- α-cristobalite SiO2(101) slab bearing 4.9 single silanols (≡Si-OH) per square nanometer of surface, band of the bend of CH bonded to two C and O (mixed with the umbrella of CH3 bonded to C; 6 modes per cell) at the reacting site after the step O-H* + Hf(OiPr)4 → O-Hf(OiPr)3* + iPrOH, A_cell = 1.6 nm²: r2SCAN+rVV10 (remark: such values missed their lab check in r2SCAN+rVV10; the product may have lower forms) harmonic freq. (intensity-weighted avg.) 1360 cm⁻¹, harmonic band position after H → D exchange 1012 cm⁻¹